Simulation summary

| Formula | Case | Theory | Remark | Result |
|---|---|---|---|---|
| amorphous GeS2 | reaction S-S + HBr → S-Br + H-S of one molecule with one S-S bond, at one 2.06 Å bond picked for a low product, with the attacked S bonded to 1 S and 1 Ge, and the leaving S to 1 S and 1 Ge at an angle of 114° to the bond | rev-vdW-DF2 on r2SCAN+rVV10 geometries | the same calculation in r2SCAN+rVV10 missed its lab check on reaction energies; a learned potential made the glass | reaction energy ΔE referenced to the isolated molecule and the bare glass, negative if favorable -0.61 eV |
| the reaction AlH3(N(CH3)3)* → AlH2(N(CH3)3)* + H* on Al/Cu-terminated θ-CuAl2(101) | - | RPBE//rev-vdW-DF2 | this method puts whole depositions too far uphill; a bond is so stretched that an adsorbate may be little more than its pieces | ΔE of reaction with adsorbates at infinite separation -0.44 eV |
| reaction acac* → CH3C(CH)O* + CH3CO* on Al-terminated NiAl(100) | acac: acetylacetonate | r2SCAN+rVV10//rev-vdW-DF2 | not checked against measurements | ΔE of reaction with adsorbates at infinite separation -0.61 eV |
| the reaction CHCHCHCHCC* → CCHCHCHCC* + H* on Rh(100) | - | rev-vdW-DF2 | not checked against measurements | ΔE of reaction with adsorbates at infinite separation -0.10 eV |